DFT results

GaN in the flat-layer P6_3/mmc-type hexagonal structure (planarity imposed), with Ca on 16.7% and Zr on 16.7% of cation sites, 0% biaxial strain relative to the wurtzite phase's (0001) plane, one Ga32Ca8Zr8N48 SQS cell by HSE06 on r2SCAN+rVV10 geometries (remark: this method missed its lab check) => computed band gap (counting any defect levels) 2.75 eV